r2SCAN run on BiCo4In4Sb3 (space group P-43m), uniaxial [110] strain of +2%, laterally clamped finished: lowest optical phonon at the zone centre (negative if imaginary) = 55.67 cm⁻¹